First-principles data

I-gold(I) bromide [I41/amd, No. 141] by B3LYP → calculated direct band gap 3.038 eV
trigonal Al2InScN4 [P3m1, No. 156] by DFT-r2SCAN → formation energy -1.2 eV atom⁻¹